We ran LAK on r²SCAN geometries on cadmium-doped GaSb (F-43m) with a dopant concentration of 5.5×10²⁰ atoms/cm³ (3.12% of the gallium replaced) (periodic dopant array, charge state q = 0, cell fixed to the undoped r2SCAN+rVV10 lattice, no SOC) (remark: not checked against measurements) and found that its distance of EF below the VB edge is 0.243 eV and its εc − εF is 0.962 eV.

When BP (F-43m) with Be on 3.12% of the B sites (1.3×10²¹ cm⁻³) (periodic array of neutral dopants, at the undoped r2SCAN lattice, no spin-orbit coupling) is calculated with HSE06 on r²SCAN geometries (remark: not checked against measurements), the valence band maximum relative to the Fermi level in the undoped crystal with the same hole density and a uniform neutralising background is 0.365 eV.